PBEsol gives the (010) surface of Ge3STe2 (Cm) (8.1 Å film) an electron affinity (EA) of 4.10 eV.

PBE gives the (010) surface of Ge2N2O (Cmc21) (11.7 Å film) a theoretical smallest valence-to-conduction band gap at the same k-point of 1.644 eV.